Sr2RhGa(11-20) slab (R3m), 4.3 Å slab; DFT-PBEsol; γ_surf: 0.64 J/m2